DFT results

rhombohedral Ni3S2, (0001) slab, film thickness 9.5 Å | GGA-PBE | surface energy 1.2 J/m²
ordered Ge0.5Si0.5O2 (space group C222_1), (110) slab, film thickness 15.0 Å | GGA-PBEsol | surface energy 1.0 J/m²
hexagonal WO3 (space group P6/mmm), (11-20) slab, film thickness 4.9 Å | GGA-PBEsol | surface energy 2.0 J/m²
ordered AgI0.5Br0.5 (space group P4/nmm), (100) slab, film thickness 4.3 Å | GGA-PBE | surface energy 0.0 J/m²
Re2SiGe (space group P21), (100) surface, 14.6 Å film | GGA-PBE | surface energy 1.9 J/m²
tetragonal β-Bi2O3, (001) slab, film thickness 8.3 Å | PET-OMAD-S (machine-learned potential) | surface energy 0.7 J/m²
RuNiAl4 intermetallic (space group R-3m), (11-20) slab, film thickness 8.1 Å | GGA-PBEsol | surface energy 1.6 J/m²
tantalum niobium selenide (TaNbSe3) (space group P2_1/m), (010) slab, film thickness 6.9 Å | PET-MAD-S 1.6 (machine-learned potential) | surface energy 0.8 J/m²
B1 AlN, (110) slab, film thickness 7.2 Å | SCAN | surface energy 3.6 J/m²
ZrSi2-type HfSi2, (001) slab, film thickness 9.1 Å | GGA-PBE | surface energy 1.5 J/m²
B2 NiAl, (110) slab, film thickness 6.1 Å | SevenNet-l3i5 (machine-learned potential) | surface energy 1.5 J/m²
hafnium cobalt nickel silicide (HfCoNiSi2) (space group I-4m2), (100) slab, film thickness 5.5 Å | SevenNet-l3i5 (machine-learned potential) (remark: doubtful: the cell's symmetry or starting geometry may have kept it from a lower structure) | surface energy 1.9 J/m²
iron oxide (Fe2O3) (space group R-3c), (0001) slab, film thickness 6.6 Å | CHGNet 0.3.0 (machine-learned potential) | surface energy 0.8 J/m²; vs experiment: Fe2O3 (haematite, R-3c): mean surface energy = 1.357 J/m² (surface free energy in vacuo)
HfSnO4 (space group Cmmm), (100) surface, 3.4 Å film | MACE-MPA-0 (machine-learned potential) | surface energy 1.3 J/m²
beta-Sn (space group I41/amd), (100) surface, 14.8 Å film | PET-OMat-S (machine-learned potential) | surface energy 0.4 J/m²; vs experiment: Sn (I41/amd): mean surface energy = 0.685 J/m² (solid-vapour, at the melting point)
K2Au2GeSe4 (space group Fddd), (010) slab, film thickness 14.0 Å | LDA (remark: doubtful: it includes the strain energy of another functional's geometry) | surface energy 0.3 J/m²
B11 TiAg (space group P4/nmm), (100) surface, 10.2 Å film | GGA-PBE | surface energy 1.6 J/m²
rutile SnO2 (space group P4_2/mnm), (001) slab, film thickness 6.4 Å | LDA (remark: doubtful: it includes the strain energy of another functional's geometry) | surface energy 2.1 J/m²
L10 NiPt (space group P4/mmm), (110) surface, 17.1 Å film | EAM (force field) | surface energy 2.5 J/m²
InGaPAs (space group P3m1), (11-20) slab, film thickness 6.1 Å | PET-MAD-S 1.6+D3(BJ) (machine-learned potential) | surface energy 0.7 J/m²
ordered Ca0.25Sr0.75 (space group Pm-3m), (111) slab, film thickness 10.2 Å | GGA-PBE | surface energy 0.4 J/m²
iridium platinum germanide (IrPtGe2) (space group Pmc2_1), (010) slab, film thickness 18.8 Å | GGA-PBEsol (remark: doubtful: it includes the strain energy of another functional's geometry) | surface energy 2.0 J/m²
wurtzite MgTe (space group P63mc), (10-10) surface, 4.0 Å film | PBE+D3 (remark: doubtful: it includes the strain energy of another functional's geometry) | surface energy 0.4 J/m²
CdZnS2 (space group R3m), (11-20) surface, 4.0 Å film | WC (remark: doubtful: it includes the strain energy of another functional's geometry) | surface energy 0.4 J/m²